Computed values

Crystal  Space group  Case  Method  Remark  Result
A15 PtV₃  -  +2% biaxial strain in (001), no Poisson relaxation  r2SCAN  -  mean nearest-neighbour distance 2.484 Å; minimum first-shell distance around Pt 2.691 Å; longest Pt bond length in the first coordination shell 2.727 Å
BiScBa₂N₆  P4/mmm  -  HISS  -  DOS near E_F (about ±0.2 eV) 0.692 states/eV per atom
Ga₆S₂Se₂Te₅  C2/m  -  rev-vdW-DF2  -  atomic volume 25.9 Å^3/atom
C₂₀H₈S₂  P2₁/c  pressure: 1.5 GPa  r²SCAN+D3(BJ)-ATM  doubtful: the result may have an error that comes from the set-up or the analysis  m_e* 7.60 m_0
Mg₃Tm  Pm3̄m  fixed TmIn₃ cell  PBEsol+SOC  -  magnetization M 0.27 Bohr magnetons per atom
CrTa₂Ge₃C₆  P3m1  -  MACE-MPA-0 (machine-learned potential)  -  lowest ω_opt(Γ) (< 0 if imaginary) 42.88 cm⁻¹
bilayer strontium ruthenate  I4/mmm  -  vdW-DF  -  theoretical VBM–CBM gap 0.00 eV
IrLi₂Br₂Cl₄  P1̄  +1% equibiaxial strain in (001)  LDA  -  DOS near E_F (about ±0.2 eV) 0.743 states/eV per atom
delafossite CuAlO2  R-3m  -  LAK  -  theoretical VBM–CBM gap 2.22 eV
Sc2Al3SiGe  P1  -  r2SCAN  -  DOS near E_F (about ±0.4 eV) 0.288 states/eV per atom
RbFeF6  R-3  -  MS1  -  atomic volume 15.9 Å^3/atom
Hf2TiS6  C2/m  -  rev-vdW-DF2  -  E_form -1.63 eV atom⁻¹